[r2SCAN] Y3NiGa3Ge2 in P-62m: resistivity times mean free path along worst axis = 21.2 ×10⁻¹⁶ Ω m²